DFT results

α-cristobalite SiO2(101) surface with a single-silanol density of 4.9 nm⁻², reaction O-Co(C5H5)* + MeOH → O-Co(OMe)* + CpH (co-reactant's ligand exchange; following O-H* + CoCp2 → O-Co(C5H5)* + CpH; the grafted Co is bonded to one O and one OH of the surface), 1.63 nm² supercell
functional: RPBE//r²SCAN+rVV10
remark: not checked against measurements; its electronic state is in doubt; the reference surface isn't in its lowest form; the reference surface relaxed to a lower form
pre-reaction adsorption energy, negative when bound: -0.62 eV

(2×1) Ge(100) with one hydrogen atom chemisorbed on each atom of the surface dimers, etch step Br2(g) → Br (on a further H) + Br (on the site's own Ge and its neighbour Ge), with the surface's Ge-Ge (the named bond) and Ge-H parted, which frees HBr (the first reaction of Br2 near the Ge-Ge dimer bond of (*Ge)2(*GeH)GeBr), cell area 1.28 nm²
functional: RPBE//r²SCAN+rVV10
remark: not checked against measurements
initial-state adsorption energy E_ad (negative for binding): -0.03 eV
reaction energy from separated reactants to product: -0.62 eV